Simulation summary

| Crystal | System | Theory | WF [eV] |
|---|---|---|---|
| Fe | thin film exposing the (001) face, about 13 Å thick, with Mo for the outermost Fe | WC | 4.35 |